Simulation summary

Ca1 O20 Sb1 Si3 Y7 (space group #1) by r2SCAN → cell volume per atom 14 Å³/atom
Li1 Nb1 O2 (space group #8), neutral Nb vacancy (V(Nb)), niobium-rich environment by r2SCAN → formation energy 1.1 eV
Ga1 Ni2 Zn1 (space group #225), (211) surface, spin-restricted by r2SCAN → electron work function 4.5 eV
Ca1 Hf1 La1 Lu1 O6 (space group #7), (11-2) surface by r2SCAN → surface energy per unit area 1.4 J/m^2
Ba4 Ca1 Sb1 Si2 (space group #140), neutral Ca vacancy (V(Ca)) by r2SCAN → vacancy-induced change in total magnetic moment -1.46 μB
Mg2 O3 Zn1 (space group #36) by r2SCAN+rVV10 → cell volume per atom 12 Å³/atom
Al2 Li1 Mg2 O8 V1 (space group #44) by r2SCAN+U → calculated density 3.42 g cm⁻³, energy relative to competing phases 262 meV atom⁻¹
Ge8 O47 Se1 Ti16 (space group #1) by HSE06 → theoretical electronic band gap E_g with SOC included 3.83 eV, calculated density 2.54 g cm⁻³, energy relative to competing phases 61 meV atom⁻¹
LiIr (space group P-6m2) by r2SCAN+rVV10 → total magnetic moment per atom 0.0 Bohr magnetons per atom
CuBO2 (space group I-42d) by r2SCAN+U → shear modulus μ 91.6 GPa, tensile modulus 242 GPa
B5 Nb2 Pt1 Re1 (space group #164), (10-17) surface by r2SCAN → surface energy per unit area 1.8 J/m^2
C2 O1 Ti4 (space group #12), (201) surface by r2SCAN → surface energy per unit area 1.9 J/m^2
Ag1 I3 Li2 (space group #12) by HSE06 → theoretical smallest valence-to-conduction band separation at the same k-point 3.61 eV
Ra2GeO4 (space group C2/m) by HSE06 → theoretical smallest valence-to-conduction band separation at the same k-point 4.98 eV
C2 Ga1 Sb2 Ta4 (space group #194) by a learned potential, on a structure that the potential relaxed and DFT didn't → MLIP-relaxed volume (no DFT relaxation) 16.66 Å³/atom, energy of formation ΔE_f from a machine-learned interatomic potential at the geometry optimized with that potential rather than DFT -0.480 eV atom⁻¹, ML-potential decomposition energy (negative if stable, structure relaxed by the potential and not by DFT) 63 meV atom⁻¹
Hg3 Mg8 Mo1 Sb1 Te11 (space group #1) by r2SCAN+rVV10 → bulk modulus B_0 39 GPa